| Compound | Symmetry | Theory | Result |
|---|---|---|---|
| MgCaBa | P4/nmm | HSEsol+SOC | volume 41.4 Å³ per atom |
| Cs3BS2O | Pm | MACE-MPA-0 (machine-learned potential) | bulk modulus 5 GPa |